Computed values

Task: estimate the optB88-vdW//rev-vdW-DF2 result for the reaction CCHO* + O* → CCO* + OH* on the Mo(321) surface (remark: not checked against measurements).
Answer: ΔE of reaction with adsorbates at infinite separation 0.73 eV

Q: What does RPBE//rev-vdW-DF2 give for the reaction Ru(C6H6)(chd)* + O* → Ru(cyclo[CH2CHCHCHCHCH])(C6H6)* + OH* on Ru(0001) (chd: 1,3-cyclohexadiene) (remark: this method puts whole depositions too far uphill)?
A: The ΔE of reaction with adsorbates at infinite separation is -0.32 eV.

Q: What does r²SCAN+rVV10//rev-vdW-DF2 give for the reaction RhCl(CO)2* + Si* → Rh(CO)2* + SiCl* on the Rh(111) surface (remark: this method puts whole depositions too far uphill; the slab's lower magnetic state isn't used)?
A: The ΔE of reaction with adsorbates at infinite separation is -0.30 eV.

Q: What does r²SCAN+rVV10//rev-vdW-DF2 give for the surface reaction Al(C2H5)Cl_ads → Al(C2H5)_ads + Cl_ads on Al3Sc(111), Al/Sc termination (remark: this method puts whole depositions too far uphill)?
A: The ΔE of reaction with adsorbates at infinite separation is 0.00 eV.

Task: estimate the optB88-vdW//r²SCAN+rVV10 result for the reaction O-H* + Ta(NtBu)(NMe2)3 → O-Ta(NtBu)(NMe2)2* + HNMe2 (Ta(NtBu)(NMe2)3 = (tert-butylimido)tris(dimethylamido)tantalum) on OH-terminated amorphous SiO2 (4.1 OH nm⁻²) (lateral cell area: 1.45 nm²) (remark: not checked against measurements; one patch of a glass that a learned potential made; the slab has a lower form).
Answer: reaction energy with the products still adsorbed, referenced to the separated reactants -2.30 eV, energy of the separated products relative to the separated reactants -1.52 eV, ΔE_rxn (separated reactants → separated products, surface annealed) -1.68 eV and reaction energy for desorption of the gaseous product 0.79 eV